## BiGaO₃ [C2/m, #12]
HSE06@PBE results
calculated smallest direct gap: 2.781 eV

## KLaO₂ [R-3m, #166]
HSE06@PBE results
calculated smallest direct gap: 5.345 eV